Computed values

cubic double perovskite lead scandium niobate; DFT (LDA); average volume per atom: 12.8 Å3/atom